Q: What does HSE06 hybrid DFT give for the (110) face of MgWRh2 [#123] (6.1 Å thick)?
A: The D(E) averaged from about 0.2 eV below to about 0.2 eV above E_F is 0.357 states/eV per atom.

Task: estimate the DFT (PBEsol) result for the (001) face of Hf2TiNi2 [#71] (8.4 Å thick).
Answer: D(E) averaged from about 0.2 eV below to about 0.2 eV above E_F 1.399 states/eV per atom

Q: What does SG4 give for a (100) film of Pd8CuIn2 (about 13 Å thick (on the ordered crystal's own axes), with Ga for the outermost In)?
A: The D(E) averaged from about 0.2 eV below to about 0.2 eV above E_F is 0.605 states/eV per atom.

Task: estimate the r2SCAN+SOC result for the (110) surface of WTi3Mo2C6 [C2/m] (8.6 Å film).
Answer: D(E) averaged from about 0.2 eV below to about 0.2 eV above E_F 0.402 states/eV per atom